According to DFT (LDA), Ag2SrSi2 (space group I4/mmm) (-2% equibiaxial strain in (001)) has a density of states N(E) averaged over approximately E_F ± 0.2 eV of 0.286 states/eV per atom.
According to HSE06+D3(BJ), C5H5Br5 (space group P21/c) (at 8 GPa) has a calculated E_g of 4.6 eV.
At the DFT-r2SCAN level, CdRh6Ir (space group P4/mmm) shows a G_Hill of 126.8 GPa, a Young's modulus (Voigt–Reuss–Hill average) of 324.7 GPa, an elastic tensor component C11 of 389.7 GPa, an elastic tensor component C12 of 183.8 GPa, an elastic tensor component C13 of 179.3 GPa and an elastic tensor component C33 of 357.6 GPa.
According to HSE06+D3, CS2 (space group P42/mnm) (at 1 GPa) has a calculated E_g of 3.7 eV.
At the DFT-PBEsol level, ordered Ge0.9Sn0.1 (space group I-4) shows a density of states N(E) averaged over approximately E_F ± 0.2 eV of 0.018 states/eV per atom.
At the EAM (force field) level, AlPd7 (space group I4/mmm) shows a lowest optical-branch frequency at the BZ center (negative for an imaginary mode) of 89.10 cm^-1.
At the DFT-r2SCAN level, YC (space group P-6m2) shows a heat of formation of 0.2 eV per atom.
At the DFT-HSE06 level, BiSnCu (space group R-3m) (at 3 GPa) shows a volume of 23 Å³ per atom.